DFT results

Crystal  Space group  Functional  Computed smallest direct gap [eV]
C₆H₄F₄Br₂N₂  P1̄  HSE06+D3  4.836